Computed values

gaseous NbCl5(OMe2)⁻ (doublet, anion of: pentachloro(dimethyl ether)niobium) was studied in ωB97X-D3(BJ), where its shortest Nb-Cl distance (center to ligand) equals 2.334 Å, its longest Nb-Cl distance (center to ligand) equals 2.419 Å, its Nb-O distance equals 2.303 Å, its smallest Cl-Nb-Cl angle equals 88 degrees, its largest Cl-Nb-Cl angle equals 175 degrees and its smallest Cl-Nb-O angle equals 81 degrees.